DFT results

Compound  System  Theory  Computed band gap Eg [eV]
Hf5In2  (100) surface slab, ~13 Å thick ({211} of the parent cubic lattice), outermost Hf replaced by Sc  HSEsol+SOC  0.00